Calculated properties

crystal & space group & system & theory & remark & computed band gap [eV] & observed \\
\hline
tetragonal CaMg$_2$AgSi & I4mm & on the lattice of BaMg2AgSi & optPBE-vdW & - & 0.0 & - \\
B2 CoFe & - & +4.5% biaxial strain in the (110) plane, other dimensions held & HSEsol & - & 0.0 & unstrained CoFe (phase not stated): band gap 0 eV (metallic, no gap) \\
TaCu2 & Fd-3m & - & revTPSS & - & 0.0 & - \\
rhombohedral ErCuO$_3$ & R-3c & - & M06-SX & not the ground state & 0.0 & - \\
monoclinic K$_3$LuH$_2$F$_4$ & C2/m & - & TM & - & 4.2 & - \\
trigonal Sn$_6$Se$_5$Te & P-3m1 & - & r²SCAN & - & 0.0 & - \\
monoclinic FeCo$_3$Si$_2$ & C2/m & C2/m order with 41% unlike pairs & HSE & - & 0.0 & - \\
Zr3PdNiCuAl3 & P-6 & -0.75% biaxial strain in the (11-20) plane & HSE & - & 0.0 & - \\
triclinic Zr$_2$Pt$_2$S$_6$TeSe & P1 & - & LDA & - & 0.2 & - \\
tetragonal Fe$_3$Ir$_4$ & I4/mmm & - & r²SCAN & - & 0.0 & - \\
trigonal Ni$_2$Cu & P-3m1 & +0.75% biaxial strain in the (0001) plane & PBEsol+DMFT & - & 0.0 & - \\
tetragonal VIr$_3$ & I4/mmm & - & r²SCAN & - & 0.0 & - \\
Fe2Rh5Si & Pbam & - & PBEsol+DMFT & - & 0.0 & - \\
orthorhombic NaZn$_2$AlSe$_4$ & Ama2 & - & r²SCANh & - & 1.9 & - \\
tetragonal Pd$_6$NiBi & P4/mmm & -1% uniaxial strain along [001] & HSE & - & 0.0 & - \\
tetragonal Ge$_3$ZrO$_8$ & P-42m & - & evGW@r²SCAN & - & 4.1 & - \\
MoTa2Nb4 & C2/m & at 3 GPa & GGA-PBEsol & - & 0.0 & - \\
triclinic Hf$_3$PtSe$_8$ & P1 & -1% biaxial strain in the (001) plane & M06-SX & - & 1.2 & - \\
A15 V$_3$Ge & - & +1% uniaxial strain along [110] & HSE & - & 0.0 & unstrained V3Ge (A15, Pm-3n): band gap 0 eV (a metal, no gap) \\
cubic PtAu & Pm-3m & - & TPSS & - & 0.0 & Au0.5Pt0.5 (alloy): band gap 0 eV (metallic, no gap) \\
trigonal Al$_6$NP$_4$As & P3m1 & at 6 GPa & HSE & - & 1.1 & - \\
monoclinic Fe$_2$Co$_3$Ge & C2/m & - & GGA-PBEsol & - & 0.0 & - \\
rhombohedral Zn$_4$S$_3$Te & R3m & - & HSE & - & 1.2 & - \\
CeNi2P2 & I4/mmm & +1.6% biaxial strain in the (100) plane & LDA & - & 0.0 & - \\